Computed values

fluorite-type NiSi₂, point defect Ag_Si, 1 in every 16 substituted by HISS => density of states within about 0.4 eV of the Fermi level 0.138 states/eV per atom
TaW₂SnS₈, point defect Cl_S (next to 3 W) in a sheet, 1 in every 32 substituted by GGA-PBEsol => density of states within about 0.4 eV of the Fermi level 0.287 states/eV per atom
Ga2B3N3As2 in Cm by HSE => density of states within about 0.4 eV of the Fermi level 0.119 states/eV per atom
Ti₂WNi in Fm-3m, No. 225, point defect V_Ti⁰, 32-atom supercell by r²SCAN => density of states within about 0.4 eV of the Fermi level 0.801 states/eV per atom
Ta8Nb5 in P-1 by r²SCAN => density of states within about 0.4 eV of the Fermi level 1.254 states/eV per atom
Sr₂LaRh₄Sb₃ in P-4m2, No. 115 by r²SCAN+SOC => density of states within about 0.4 eV of the Fermi level 0.609 states/eV per atom
L12 PtNi₃, point defect Ir_Pt, 1 in every 8 substituted by GGA-PBEsol => density of states within about 0.4 eV of the Fermi level 1.547 states/eV per atom, spin polarisation near the Fermi level -42.13 %, net spin moment of the cell 17.96 μB, largest spin moment on one atom 0.668 μB
CrPd14Te in P4/mmm, neutral Pd vacancy (site 3 of 5), 32-atom cell by r²SCAN+rVV10 => density of states within about 0.4 eV of the Fermi level 1.175 states/eV per atom, spin polarisation near the Fermi level 22.63 %, largest spin moment on one atom 3.542 μB
Ti4AlSiN2 in P-6m2 by r²SCAN+D3(BJ)-ATM => density of states within about 0.4 eV of the Fermi level 0.419 states/eV per atom
Nb₂Mo₃ in R-3m, No. 166, point defect V_Nb⁰, 35-atom supercell by GAM => density of states within about 0.4 eV of the Fermi level 0.721 states/eV per atom
Sc₃Hf₂ZrN₆ in C2/m, No. 12, point defect Bi_Sc (site 2 of 2), 1 in every 12 substituted by HSE => density of states within about 0.4 eV of the Fermi level 0.200 states/eV per atom
BaAu₃Ga₂ in P6/mmm, No. 191 by HSEsol => density of states within about 0.4 eV of the Fermi level 0.382 states/eV per atom
YScCu in P4/nmm, No. 129, point defect V_Cu⁰, 24-atom supercell by r²SCAN+SOC => density of states within about 0.4 eV of the Fermi level 1.063 states/eV per atom
Ba2Ti5O9 in P4/mmm by WC => density of states within about 0.4 eV of the Fermi level 0.349 states/eV per atom
Y₃Sb₂S in P-3m1, No. 164, point defect Pb_Sb, 1 in every 8 substituted by AM05 => density of states within about 0.4 eV of the Fermi level 0.311 states/eV per atom
Sc₂ZrGa₂ in P4/mbm, No. 127, point defect Zn_Ga, 1 in every 12 substituted by r²SCAN => density of states within about 0.4 eV of the Fermi level 1.048 states/eV per atom